- bare Rh(111), intact adsorbed EtCOOH, coverage 1.01 per nm²: r2SCAN on r2SCAN+rVV10 geometries surface work function in the presence of the adsorbate 4.15 eV
- bare, unpassivated (110) RuAl, intact adsorbed HNEt2, at a coverage of 1.00/nm²: r2SCAN on r2SCAN+rVV10 geometries surface work function in the presence of the adsorbate 3.40 eV
- Si-terminated bare CoSi₂(111) surface (outermost trilayer Si-Co-Si), intact adsorbed SiMe2(NMe2)2, at a coverage of 0.91/nm²: r2SCAN on r2SCAN+rVV10 geometries surface work function in the presence of the adsorbate 3.02 eV
- bare Ir(111), intact adsorbed Pt(MeCp)Me3, coverage 0.98 per nm²: r2SCAN on r2SCAN+rVV10 geometries surface work function in the presence of the adsorbate 3.69 eV
- bare Mo(110), intact adsorbed PhSH, coverage 0.89 per nm²: r2SCAN on r2SCAN+rVV10 geometries (remark: at best metastable, as a reacted form is lower) surface work function in the presence of the adsorbate 3.75 eV
- adsorbate-free Ru(0001), reacted SiH3(NEt2) (split into C4H10NSi (on Ru) and 3 × H (on Ru)), at a coverage of 0.99/nm²: r2SCAN on r2SCAN+rVV10 geometries (remark: other products may be lower) surface work function in the presence of the adsorbate 4.03 eV
- adsorbate-free Cu(111), reacted HBr (split into Br (on Cu) and H (on Cu)), at a coverage of 1.14/nm²: r2SCAN on r2SCAN+rVV10 geometries (remark: other products may be lower) surface work function in the presence of the adsorbate 4.90 eV
- adsorbate-free W(110), adsorbed product of the step MoO2Cl2 → MoO2Cl* + Cl*, at a coverage of 0.88/nm²: r2SCAN on r2SCAN+rVV10 geometries (remark: the product may have lower forms) surface work function in the presence of the adsorbate 5.21 eV
- bare, unpassivated (110) NiAl, intact adsorbed SiMe3F, at a coverage of 1.08/nm²: r2SCAN on r2SCAN+rVV10 geometries surface work function in the presence of the adsorbate 3.57 eV
- clean NiSi(010) (Pnma setting, b the shortest axis), intact adsorbed EtOH, at a coverage of 0.89/nm²: r2SCAN on r2SCAN+rVV10 geometries (remark: the thin slab distorts; the surface is metastable, as it has a lower form) surface work function in the presence of the adsorbate 3.92 eV